Simulation summary

According to harmonic transition-state theory on rev-vdW-DF2, the reaction Ru(acac)3* → Ru(CH3C(O)CHC(CH2)O)(acac)2* + H* on Ru(0001) precovered with 5.0 H per nm² (1.59 nm² cell, acac: acetylacetonate) (remark: this method missed its lab check on clean surfaces' barriers; the search may have missed a lower arrangement of the layer; may be too fast, as any rise to the separated fragments isn't counted) has a log10 of the rate constant of the forward reaction in s⁻¹ at 200 °C of 12.3, a log10 of the rate constant of the forward reaction in s⁻¹ at 300 °C of 12.3 and a log10 of the rate constant of the forward reaction in s⁻¹ at 400 °C of 12.3.

At the harmonic transition-state theory on rev-vdW-DF2 level, the reaction BHOC(CF3)(CHC(CF3)(O))* → hfac* + BH* on Ir(111) (hfac: hexafluoroacetylacetonate) (remark: this method missed its lab check on barriers) shows a log10 of the rate constant of the forward reaction in s⁻¹ at 200 °C of 3.9, a log10 of the rate constant of the forward reaction in s⁻¹ at 300 °C of 5.4, a log10 of the rate constant of the forward reaction in s⁻¹ at 400 °C of 6.5 and a log10 kb (s⁻¹ per site, unit coverages) at 300 °C of 5.9.